Simulation summary

adsorbed SiH3(NiPr2) on a bare monoclinic HfO2 (001) surface, coverage 0.95 per nm², intact by r2SCAN+rVV10 (remark: the surface is metastable, as it has a lower form; at best metastable, as a reacted form is lower in r2SCAN+rVV10; a bond of the surface opens) => closest bonding distance of adsorbate Si to surface Hf 2.94 Å, closest bonding distance of adsorbate H to surface Hf 2.01 Å, closest bonding distance of adsorbate Si to surface O 1.68 Å, maximum adsorption-induced Si–H bond length change 0.147 Å, maximum adsorption-induced Si–N bond length change -0.030 Å
cyclo[C(CH3)(SiCl2)CHCHCHCH]/HfSi(210) (Si termination, b < c < a) by rev-vdW-DF2 => shortest interfacial Si–Hf bond, adsorbate Si to surface Hf 2.69 Å, shortest bond from adsorbate Si to surface Si 2.80 Å, shortest interfacial Cl–Hf bond, adsorbate Cl to surface Hf 2.60 Å, shortest interfacial C–Hf bond, adsorbate C to surface Hf 2.45 Å, shortest interfacial C–Si bond, adsorbate C to surface Si 1.96 Å, longest carbon-carbon bond length in the adsorbate 1.55 Å